Simulation summary

Compound & Method & Remark & Unrelaxed interfacial cleavage energy [J m-2] & Interfacial spacing [Å] & Contact work function [eV] & Vacuum-level shift ΔE$_{vac}$ upon sheet adsorption [eV] \\
\hline
IrTe$_{2}$/monolayer WSi$_{2}$N$_{4}$ junction & r2SCAN+rVV10 & - & 0.288 & 3.521 & 5.107 & -0.275 \\
Ti (10$\bar{1}$1)/monolayer PdSe$_{2}$ junction & r2SCAN+rVV10 & the sheet didn't stay whole & 6.811 & 1.333 & 4.332 & 1.026 \\